Computed values

HSE12 gives Pt₂GeSn (space group Pmma) (remark: doubtful: it includes the strain energy of another functional's geometry) an energy relative to the Pmmn order of 52.78 meV/atom. r²SCAN gives NbMoSe₄ (space group Pmma) (remark: doubtful: it includes the strain energy of another functional's geometry) an energy relative to the Pmmn order of 0.561 meV/atom. HSEsol predicts that RbKC2 (space group Cc) (remark: doubtful: it includes the strain energy of another functional's geometry) has an energy relative to the Pmmn order of 21.30 meV/atom. LAK gives NiSi (space group C2/c) (remark: doubtful: it includes the strain energy of another functional's geometry) an energy relative to the Pmmn order of 126.7 meV/atom. r2SCAN+D3(BJ) predicts that TeSeO₄ (space group P-1) (remark: doubtful: it includes the strain energy of another functional's geometry) has an energy relative to the Pmmn order of -32.69 meV/atom.